First-principles data

Task: estimate the r2SCAN+rVV10 on r2SCAN geometries result for an Ru atom inserted into amorphous La₂O₃ (Fermi energy at midgap) (remark: not checked against measurements; a learned potential made the glass).
Answer: charge state with the lowest formation energy 2 e

Task: estimate the PBEsol (partly with r2SCAN force constants) + T-matrix and Boltzmann transport result for a titanium-on-hafnium substitution in monoclinic HfO₂ (defect charge q = 0, n_def = 1 × 10^20 cm^-3, orientation-averaged) (remark: the same calculation in r2SCAN missed its lab check; the host's anharmonic force constants fit less well than usual).
Answer: kL (T = 200 K) 19.6 W/m·K, kL (T = 400 K) 9.07 W/m·K and kL (T = 600 K) 6.12 W/m·K

Q: What does harmonic transition-state theory on optB88-vdW//rev-vdW-DF2 give for the elementary step CH₃CH(CH₂)NC(CH₃)NCH(CH₃)CH₃* → CH₃CH(CH)NC(CH₃)NCH(CH₃)CH₃* + H* at the Al/Co-terminated (110) surface of CoAl (remark: the same calculation in rev-vdW-DF2 missed its lab check on barriers; the program warned about an electronic state)?
A: The lg(k_fwd/s⁻¹) at 200 °C is 9.9, the lg(k_fwd/s⁻¹) at 300 °C is 10.5, the lg(k_fwd/s⁻¹) at 400 °C is 10.9 and the lg(k_rev/s⁻¹) at 300 °C, site-normalised, unit coverages is 7.8.

Task: estimate the r²SCAN result for an O atom (bonded to 3 In and 1 Zn; to 3 In without the defect; 2.59 Å from the defect) at an O vacancy holding one H (charge -1; as H on metal; the missing O was bonded to 2 In and 1 Ga; nearest metals Ga at 1.8 Å, In at 2.2 Å, Zn at 2.7 Å, Ga at 3.0 Å and In at 3.2 Å) in low-density amorphous InGaZnO₄ (4.75 g/cm³) (remark: such values missed their lab check; a learned potential made the glass; it may ionize in a larger cell; metals trap two of the electrons, and in HSE06 such forms are almost never as stable as charge +1).
Answer: C_Q (e²qQ/h) of ¹⁷O -4.37 MHz and asymmetry parameter η of the electric field gradient tensor 0.22